Computed values

| Crystal | Symmetry | System | Theory | Remark | Result |
|---|---|---|---|---|---|
| amorphous indium zinc oxide with an atomic In:Zn ratio of 1:1 | - | In atom (bonded to 5 O at 2.05 to 2.25 Å), defect-free, melt-quenched sample 4 | r2SCAN with semicore states | such values missed their lab check, which had only other elements; a learned potential made the glass | ¹¹⁵In C_Q 149 MHz |
| low-density a-InGaZnO₄ (ρ = 5.53 g/cm³) | - | In atom (bonded to 5 O; 3.53 Å from the defect) at interstitial H (charge -1; as a hydroxyl; nearest metals In at 2.6 Å, Ga at 2.6 Å, Ga at 3.1 Å, In at 3.3 Å and Ga at 3.4 Å) | HSE06 on r2SCAN geometries | such values missed their lab check, which had only other elements; a learned potential made the glass; metals trap two of the electrons, and in HSE06 such forms are almost never as stable as charge +1 | ¹¹⁵In C_Q 245 MHz |
| indium-doped wurtzite Al₀.₆₇Sc₀.₃₃N (2.08% of cation sites) | - | cell relaxed to zero stress, single Al₃₁Sc₁₆InN₄₈ SQS, all units switched together via the layered hexagonal phase | r2SCAN+rVV10 | this method missed its lab check; real films switch at far lower fields | intrinsic coercive field from max. dE/dP along the path, forward switching 12.7 MV/cm; intrinsic switching field from the maximum slope of the energy path, backward 12.5 MV/cm |
| F/a-Al₂O₃ at 7.2 F atoms nm⁻² | - | surface F atom (bonded to Al, and to Hf of the adsorbate; 0.2 Å below the adsorbate-free surface's top heavy atom) beside intact adsorbed HfCl4, surface coverage 0.90 nm⁻² | HSE06 ΔSCF on r2SCAN+rVV10 geometries | its lab check passed, but had no case like this; one small patch, and a learned potential made the glass; the surface is metastable, as it has a lower form; at best metastable, as a reacted form is lower | F 1s binding energy (referenced to the vacuum level of the adsorbate-free surface, calibrated to one measured line) 692.56 eV |
| gas-phase negative ion formation via e⁻ + C₂H₃ → CH₂C⁻ + H | - | parent molecule: vinyl radical | CCSD(T)//ωB97X-D3(BJ) | not checked against measurements | thermochemical onset at 0 K 2.87 eV |
| AlMe2Cl adsorbed on α-cristobalite SiO2(101) with 4.9 OCH3 per nm² | - | coverage 0.61 per nm², intact | r2SCAN+rVV10 | distant slab atoms move, so it may depend on the cell's size; at best metastable, as a reacted form is lower in r2SCAN+rVV10 | shortest bond from adsorbate Al to surface O 1.97 Å; largest Δd(Al-Cl) on adsorption 0.059 Å; largest Δd(Al-C) on adsorption 0.021 Å |
| α-gallium oxide | - | lithium in an interstitial position, charge state +1, free-carrier scattering neglected, defect concentration 1 × 10²⁰ cm⁻³ | r2SCAN + T-matrix and Boltzmann transport | this method missed its lab check on dopants that give free carriers; the defect's scattering is probably a little low | lattice thermal conductivity perpendicular to the c axis at 300 K 15.1 W m-1 K-1; c-axis lattice thermal conductivity κ_L at 300 K 15.9 W m-1 K-1 |
| RhF adsorbed on Rh(111) already carrying 23.8 B adatoms per square nanometre | - | in-plane cell area 1.01 nm² | r2SCAN+rVV10//rev-vdW-DF2 | the same calculation in rev-vdW-DF2 missed its lab check on clean surfaces; the surface itself rearranges; a bond is so stretched that an adsorbate may be little more than its pieces; the layer rearranges into a lower form than its reference; the layer has a lower arrangement that the search missed; the slab's lower magnetic state isn't used | formation energy w.r.t. Rh(s) + HF(g) + H₂(g) -0.96 eV; ΔΔE_ads vs. clean surface (positive = weaker binding) -1.97 eV |
| magnesium oxide (MgO) | - | oxygen-site carbon, charge +3, spin 1/2, about Cs symmetry, nucleus: Mg with 6 O at 1.99 to 2.15 Å and 1 C at 2.40 Å, 2.4 Å from the atom with the most spin | DD-PBE0 on HSE06 geometries | this charge is never the stable one | C_Q(²⁵Mg) 1.71 MHz; N↑ − N↓ in the atom's Voronoi cell 0.002 electrons |
| substitutional Ag atom in the top layer of Ir(100) | - | - | rev-vdW-DF2 | this method missed its lab check on pure metals; the real surface reconstructs, unlike this one | energy to replace one iridium atom with silver using the elemental solids as reservoirs -0.17 eV; energy of the impurity at this site relative to the same kind of site 3.8 Å deep (negative means more stable here) -1.55 eV |
| nickel monoaluminide (NiAl) | Pm3̄m, cubic | Mn_Al at the (110) APB, fault vector 1/2[11̄1], slid laterally off the ideal configuration | DFT (r2SCAN) | - | Bader charge of Mn at the site nearest the fault plane 0.48 e; nearest-neighbour distance of Mn at the site closest to the fault plane 2.508 Å; Bader charge of Mn far from the fault 0.60 e; shortest interatomic distance to Mn at a site far from the fault 2.515 Å; relaxation volume far from the fault 1.2 Å3 |
| monoclinic hafnium oxide | - | hafnium-site rhodium, charge-state-specific ground-state geometry | DFT (r2SCAN) | not checked against measurements | defect relaxation volume for q = 0 -0.7 Å3 |